Computed values

* a-In-Ga-O (cation ratio In:Ga = 1:5), Ga atom (bonded to 4 O at 1.81 to 1.93 Å), defect-free, quenched sample 3: r2SCAN (remark: such values missed their lab check; a learned potential made the glass) C_Q (e²qQ/h) of ⁷¹Ga -23.7 MHz, electric-field-gradient (EFG) asymmetry η 0.40